With DFT-PBEsol, we obtain for schreibersite (Fe3P) (-1% uniaxial strain along [001]) a volume of 10.6 Å³/atom. With WC, we obtain for Heusler Fe2SiV a D(E) averaged from about 0.2 eV below to about 0.2 eV above E_F of 0.936 states/eV per atom, a mean Fermi velocity ⟨v_F⟩ of 1.620 10⁵ m/s, a spin polarization ratio near the Fermi energy of 81.17 % and a maximum atom-resolved spin moment of 0.454 Bohr magnetons. Calculations on CHf2N3SiTi3 (Imm2) (at 3 GPa) with DFT-PBEsol yield a D(E) averaged from about 0.2 eV below to about 0.2 eV above E_F of 0.401 states/eV per atom. Calculations on MoSn2 (I4/mmm) with DFT-PBE yield a bulk elastic modulus of 114 GPa. With DFT-PBEsol, we obtain for Ti2TaNbO8 (Pm) (+1.6% biaxial strain in the (100) plane) a cell parameter a of 4.627 angstrom, a b-axis length of 3.009 angstrom, a cell parameter along the c axis of 9.629 angstrom, a crystal density of 6.162 g/cm³, an average nearest-neighbor distance ⟨d_NN⟩ of 1.970 angstrom and a minimum distance from O to its nearest neighbors of 1.933 angstrom. With DFT-PBE, we obtain for Cs2LaTa2O8 (P4/mmm) (-0.8% uniaxial strain along [100]) a cell parameter along the c axis of 15.46 angstrom, a crystal density of 6.321 g/cm³, an average nearest-neighbor distance ⟨d_NN⟩ of 2.311 angstrom, a minimum distance from Cs to its nearest neighbors of 3.245 angstrom, a d_max from Cs to its first coordination shell of 3.355 angstrom and a mean strain normal to the load axis of 0.147 %. With DFT (LDA), we obtain for a two-dimensional structure of GaSbSeTe2 (remark: doubtful: the gap is so narrow that the bands may be crossed or inverted) a calculated smallest direct gap of 0.756 eV. With PET-OMat-S (machine-learned potential), we obtain for In5Sb3Bi2 (R3m) a volume of 38.0 Å³/atom. Calculations on B2CNi2Y (I4/mmm) with LAK (remark: doubtful: it includes the strain energy of another functional's geometry) yield a formation energy per atom of -0.47 eV atom⁻¹. With DFT-PBEsol, we obtain for Bi2O2Se (I4/mmm) (+0.75% uniaxial strain along [001]) (remark: without LO-TO splitting) a highest-frequency Γ mode without LO–TO splitting of 440 cm^-1. Calculations on AlAs6In5 (P-4m2) (at 6 GPa) with MS2 yield an electron band mass of 0.05 m_0. Calculations on Ga4P3N (Cm) (+2.4% biaxial strain in the (010) plane) with GFN1-xTB (tight binding) yield a strain energy of 10.29 meV/atom and a ⟨σ_∥⟩ (tension positive) of 3.297 GPa.